MnVNb2 (Fm-3m)
functional: MACE-MPA-0 (machine-learned potential)
bulk modulus: 193 GPa

TaMoRhPt (Pmmm)
functional: MN12-SX
computed band gap: 0.00 eV

Al2AgZr (P4/mmm)
functional: PET-OMAD-S (machine-learned potential)
volume: 17.3 Å³/atom

ZnAg2SiSe2S2 (C2)
functional: HSE06
computed smallest direct gap: 2.481 eV